DFT results

a BiOCl/GeSe van der Waals heterostructure was studied in r²SCAN+rVV10, where its binding energy equals 14.3 meV/Å², its spacing equals 3.29 Å and its interface dipole equals -0.0829 eV.
a WTe2/HfSSe van der Waals heterostructure was studied in r²SCAN+rVV10 (remark: unreliable, as it has next to no gap), where its binding energy equals 15.8 meV/Å², its spacing equals 3.66 Å and its interface dipole equals -0.156 eV.
Within r²SCAN+rVV10, a PtTeS/ZrSe2 van der Waals heterostructure is found to have a binding energy of 14.9 meV/Å², a spacing of 3.26 Å and an interface dipole of 0.103 eV.
a SrFI/MoSTe van der Waals heterostructure was studied in r²SCAN+rVV10, where its binding energy equals 12.1 meV/Å², its spacing equals 3.97 Å and its interface dipole equals -0.0514 eV.
a PtTeSe/MoSe2 van der Waals heterostructure was studied in r²SCAN+rVV10, where its binding energy equals 16.3 meV/Å², its spacing equals 3.46 Å and its interface dipole equals 0.124 eV.
MoO3 on MoTe2 was studied in r²SCAN+rVV10 (remark: unreliable, as it has next to no gap), where its binding energy equals 14.0 meV/Å² and its spacing equals 3.12 Å.
Within r²SCAN+rVV10, a BiBrTe/PtTeS van der Waals heterostructure is found to have a binding energy of 13.8 meV/Å², a spacing of 3.36 Å and an interface dipole of -0.307 eV.
CF on Bi2Se3 was studied in r²SCAN+rVV10, where its binding energy equals 12.1 meV/Å², its spacing equals 2.97 Å and its interface dipole equals -0.0638 eV.
Within r²SCAN+rVV10, a HfSe3/ZrNCl van der Waals heterostructure is found to have a binding energy of 13.9 meV/Å², a spacing of 3.44 Å and an interface dipole of 0.0410 eV.
a PtTe2/WTeSe van der Waals heterostructure was studied in r²SCAN+rVV10, where its binding energy equals 16.0 meV/Å², its spacing equals 3.60 Å and its interface dipole equals -0.0341 eV.
Within r²SCAN+rVV10, a BiOI/BiOBr van der Waals heterostructure is found to have a binding energy of 11.1 meV/Å², a spacing of 3.63 Å and an interface dipole of 0.0124 eV.
a CdBr2/SbI3 van der Waals heterostructure was studied in r²SCAN+rVV10, where its binding energy equals 9.17 meV/Å², its spacing equals 3.67 Å and its interface dipole equals -0.0136 eV.
antimonene on MoSi2N4 was studied in r²SCAN+rVV10, where its binding energy equals 14.3 meV/Å², its spacing equals 3.67 Å and its interface dipole equals 0.167 eV.
Within r²SCAN+rVV10, a CdCl2/Bi2Te3 van der Waals heterostructure is found to have a binding energy of 10.2 meV/Å², a spacing of 3.57 Å and an interface dipole of -0.0680 eV.
Within r²SCAN+rVV10, a MoTeS/ZrNCl van der Waals heterostructure is found to have a binding energy of 14.6 meV/Å², a spacing of 3.34 Å and an interface dipole of 0.101 eV.
an InSe/GeI2 van der Waals heterostructure was studied in r²SCAN+rVV10, where its binding energy equals 10.8 meV/Å², its spacing equals 3.61 Å and its interface dipole equals 0.0707 eV.